{"formula": "bare noncrystalline HfO2", "case": "tetrakis(tert-butoxo)hafnium adsorbed, surface cell area 1.19 nm²", "xc": "transition-state theory on HSE06-D3(BJ)//r²SCAN+rVV10", "remark": "not checked against measurements; crowded by its periodic images; one patch of a glass that a learned potential made", "molecular desorption activation energy from the local Arrhenius slope at 250 °C [eV]": 3.77, "log10(k_des/s⁻¹) for molecular desorption at 150 °C": -21.1, "log10(k_des/s⁻¹) for molecular desorption at 250 °C": -12.5, "log10(k_des/s⁻¹) for molecular desorption at 350 °C": -6.7, "log10(k_des/s⁻¹) for molecular desorption at 450 °C": -2.5}